First-principles data

Compound; Symmetry; Theory; V/N [Å³/atom]
orthorhombic SrCaZnGeS₅; Pbca; r²SCAN; 22.6
β-calcium nitride; -; r²SCAN; 18.1
Nb3C3Sb; P21/m; r²SCAN; 14.2
trigonal YMg₃P₃; P3̄1m; r2SCAN+rVV10; 21.9